Computed values

crystal; symmetry; functional; remark; result
Ca6IrAu; P-31c; r²SCAN; -; "shear modulus 11.4 GPa; Young's modulus 29.6 GPa; Poisson ratio 0.30; density 3.70 g/cm³; hydrostatic bulk modulus 24.2 GPa; universal anisotropy index 0.09"
Ca2Ni3CuP4; P-4m2; r²SCAN; -; bulk modulus 120 GPa
orthorhombic Sc₂SnSe; No. 59; r²SCAN; -; resistivity times mean free path along worst axis 76.0 ×10⁻¹⁶ Ω m²
monoclinic C₁₃H₁₃NOS; No. 7; r2SCAN+rVV10; -; "mean Bader charge (C) 0.03 e; mean Bader charge (H) 0.16 e; mean Bader charge (O) -1.23 e; mean Bader charge (N) -1.23 e; mean Bader charge (S) 0.00 e"
rhombohedral K₂EuNb₆Cl₁₈; No. 148; r²SCAN; -; calculated band gap 0.09 eV
monoclinic NH₄VP₂O₇; No. 14; HSE; -; calculated least direct gap 3.22 eV
orthorhombic Rb₂NaU₂O₇; No. 63; r2SCAN+U; -; calculated band gap 1.35 eV
tetragonal Ba₂CuPuO₆; No. 87; r²SCAN; -; electron mass (in the ab plane) 6.9 m_e
KPbTbBr6; P-31c; r2SCAN+rVV10; 4f levels left out; calculated band gap 4.50 eV
SrCaPd2; Amm2; r²SCAN; -; "elastic constant (C11) 71.1 GPa; elastic constant (C12) 36.2 GPa; elastic constant (C13) 40.9 GPa; elastic constant (C22) 64.3 GPa; elastic constant (C23) 30.9 GPa; elastic constant (C33) 71.1 GPa"
trigonal Sr₃Sc₂TeO₉; No. 164; r2SCAN shifted to the HSE06 gap; -; "refractive index at long wavelengths 1.92; electronic permittivity 3.67; refractive index at 589 nm 1.95; birefringence at long wavelengths 0.004; birefringence at 589 nm 0.004; Abbe number 42"
tetragonal FeSc(AsO₄)₂; No. 119; r2SCAN+U; -; "nearest neighbours (As–O) 1.68 Å; nearest neighbours (Fe–O) 2.09 Å; nearest neighbours (Sc–O) 2.11 Å"